First-principles data

Crystal; Symmetry; System; Theory; Largest single-site spin moment (m_max) [Bohr magnetons]
YCr2O6; P-31m; (10-11) surface, 12.7 Å film; r2SCAN; 1.778